DFT results

PBEsol ΔSCF on HSE06+D3(BJ) geometries run on amorphous Al₂O₃ film on SnO(001), mean line of the regular Sn atoms inside the SnO in a stack (remark: one small model of the interface) finished: Sn 3d5/2 core-level energy below the SnO valence band maximum, with one-point calibration to experiment = 486.43 eV
HSE06 ΔSCF on r2SCAN+rVV10 geometries run on gaseous tetrakis(tert-butoxo)tin (Sn(OtBu)4), Sn atom (bonded to 4 O), gas phase, single molecule (remark: its calibration, in a metal, may not carry over) finished: Sn 3d5/2 XPS binding energy on the vacuum scale with single-line experimental calibration = 492.37 eV
r2SCAN ΔSCF on r2SCAN+rVV10 geometries run on bare Si(100) p(2×2) surface with tilted dimers, Sn atom (in C6H18N3Sn; bonded to 3 N) of reacted Sn(NMe2)4 (split into C6H18N3Sn (on Si) and C2H6N (on Si)), θ = 0.85 nm⁻² (remark: its lab check passed, but had no case like this; its calibration, in a metal, may not carry over; other products may be lower) finished: Sn 3d5/2 core-electron binding energy (CEBE) from the adsorbate-free substrate's vacuum level on a scale anchored to one measured line = 491.46 eV
PBEsol ΔSCF on r2SCAN+rVV10 geometries run on a-SiO₂ with OH coverage of 4.1 nm⁻², Sn atom (in C2H6NSn; bonded to N, and to 3 O of the surface) of the adsorbed product of the step O-H* + (O)2Sn(NMe2)2* → (O)3Sn(NMe2)* + HNMe2 (earlier: Sn(NMe2)4 binds at O-H and loses NMe2 as HNMe2, then the grafted group loses NMe2 as HNMe2 to another O-H), θ = 0.69 nm⁻² (remark: its lab check passed, but had no case like this; one small patch, and a learned potential made the glass; the surface is metastable, as it has a lower form; its calibration, in a metal, may not carry over; the product may have lower forms) finished: Sn 3d5/2 core-electron binding energy (CEBE) from the adsorbate-free substrate's vacuum level on a scale anchored to one measured line = 493.16 eV
RPBE ΔSCF on r2SCAN+rVV10 geometries run on O-terminated TiN(111) (1 ML of O on the sites of the next N layer, with H on one third of the O atoms), Sn atom (in C6H20N3Sn, which has no bond to the surface; bonded to 3 N) of reacted Sn(NMe2)4 (split into C6H20N3Sn (with H2 from the slab, with no bond to the surface) and C2H7N (with H from the slab, with no bond to the surface)), θ = 1.08 nm⁻² (remark: its lab check passed, but had no case like this; an idealized termination; its calibration, in a metal, may not carry over; other products may be lower; the hole is probably overscreened in this small cell; a charge-transfer final state, so the main line may lie higher) finished: EB(Sn 3d5/2) (EF = 0, calibrated to one experimental line) = 486.51 eV
r2SCAN ΔSCF on r2SCAN+rVV10 geometries run on clean RuAl(110) slab, Sn atom (in Cl2Sn; bonded to 2 Cl, and to Ru of the surface) of reacted SnCl4 (split into Cl2Sn (on Ru) and 2 × Cl (on Al and Ru)), θ = 1.00 nm⁻² (remark: its lab check passed, but had no case like this; its calibration, in a metal, may not carry over; other products may be lower) finished: EB(Sn 3d5/2) (EF = 0, calibrated to one experimental line) = 485.59 eV
PBEsol ΔSCF on r2SCAN+rVV10 geometries run on gaseous bis(acetylacetonato)tin (Sn(acac)2), Sn atom (bonded to 4 O), gas phase, single molecule (remark: its calibration, in a metal, may not carry over) finished: Sn 3d5/2 XPS binding energy on the vacuum scale with single-line experimental calibration = 491.78 eV
PBEsol ΔSCF on r2SCAN+rVV10 geometries run on Si₀.₅Ge₀.₅(100)-2×1 with 1 ML of H (one on every dimer atom), Sn atom (in C6H18N3Sn; bonded to 3 N, and to Ge of the surface) of reacted Sn(NMe2)4 (split into C6H18N3Sn (on Ge) and C2H6N (on Si)), θ = 0.82 nm⁻² (remark: its lab check passed, but had no case like this; one random arrangement of the alloy; its calibration, in a metal, may not carry over; other products may be lower) finished: Sn 3d5/2 core-electron binding energy (CEBE) from the adsorbate-free substrate's vacuum level on a scale anchored to one measured line = 490.17 eV